First-principles data

InB4P2As3 [Imm2, #44]
functional: OFR2
heat of formation: -0.05 eV/atom

C16H4Cl4N4 [P-1, #2], under an applied pressure of 1.5 GPa
functional: HISS
calculated direct band gap: 2.461 eV

W7Ta [I4/mmm, #139]
functional: GGA-PBEsol
cell volume per atom: 15.9 Å³/atom

trirutile VTa2O6, (001) in-plane biaxial strain of +2%
functional: EV93
remark: not the ground state
total magnetic moment per atom: 0.33 μ_B/atom

Li2SiSe3 [Cmc21, #36]
functional: revPBE0
calculated band gap: 4.09 eV

IrCo3Li4Te8 [R-3m, #166]
functional: HSE06
calculated direct band gap: 0.820 eV

SnGeSi4C4 [Cm, #8], under an applied pressure of 3 GPa
functional: OFR2
density of states within about 0.2 eV of the Fermi energy: 0.084 states/eV per atom

Ga5NiMn4 [P4/mmm, #123], using the Mn4NiAl5 cell parameters
functional: WC
total magnetic moment per atom: 0.97 μ_B/atom

Bi2Si3O9 [P63/m, #176], -1.2% strain applied along the [1-100] axis
functional: PET-OMAD-S (machine-learned potential)
cell volume per atom: 13.7 Å³/atom

La3Ru2Zn4 [C2/m]
functional: HSE06
density of states within about 0.2 eV of the Fermi energy: 0.443 states/eV per atom

C4H12I4N2 [P-1, #2], under an applied pressure of 8 GPa
functional: AK13
average ε∞: 4.882
polarization-averaged long-wavelength refractive index: 2.209

Cu3Ag7 [C2/m, #12], under an applied pressure of 12 GPa
functional: r²SCAN
longest center-to-vertex distance in the Ag coordination polyhedron: 2.920 angstrom
volume strain εV: -7.989 %